Calculated properties

## Rb₄ThPu₃Se₈ [R-3m, no. 166]
r2SCAN+rVV10 results
nearest-neighbour Th–Se distance: 2.93 Å
nearest-neighbour Pu–Se distance: 2.96 Å
nearest-neighbour Rb–Se distance: 3.42 Å

## Li₄Tb₃DyTe₈ [R-3m, no. 166]
r2SCAN+rVV10 results
nearest-neighbour Li–Te distance: 3.03 Å
nearest-neighbour Dy–Te distance: 3.07 Å
nearest-neighbour Tb–Te distance: 3.08 Å